When the reaction Ru(C2H5)Cp(CO)2* → Ru(C2H5)Cp(CO)* + CO* on Ru(0001) precovered with 5.0 O per nm² (surface cell area 1.59 nm²) is calculated with r²SCAN+rVV10//rev-vdW-DF2 (remark: the same calculation in rev-vdW-DF2 missed its lab check on clean surfaces' barriers), the E_a from the adsorbed reactant is 0.07 eV, the saddle-point energy with respect to the gaseous reactant is -2.60 eV and the change in transition-state energy from the clean surface, with both energies relative to the gas is 0.57 eV.

We ran r²SCAN+rVV10//rev-vdW-DF2 on CH3OH(ads) → CH3O(ads) + H(ads) on acetylacetonate-covered Mo(110) (2.3 ligands/nm²) (1.75 nm² cell, acac: acetylacetonate) (remark: the same calculation in rev-vdW-DF2 missed its lab check on clean surfaces' barriers; the layer has a lower arrangement that the search missed; the barrier may be too high, as the path starts above the reactants' lowest state) and found that its E_a from the adsorbed reactant is 0.59 eV and its activation barrier for the back reaction starting from separately adsorbed products is 2.14 eV.

When the reaction Ir(CH2CHCH2)(CO)* → Ir(CO)* + CH2CHCH2* on Ir(100) is calculated with RPBE//rev-vdW-DF2, the E_a from the adsorbed reactant is 0.31 eV.